Crystal, Case, Functional, Remark, Activation barrier relative to the adsorbed reactant [eV]
CCCHCHCC* dissociation into CCHCHCC* and C* on Rh(100), -, RPBE//rev-vdW-DF2, -, 1.23
breakup of adsorbed BOC(CF3)(CHC(CF3)(O)) into surface-bound hfac and one B adatom on the iridium (100) surface, hfac: hexafluoroacetylacetonate, r2SCAN+rVV10//rev-vdW-DF2, the same calculation in rev-vdW-DF2 missed its lab check, 1.09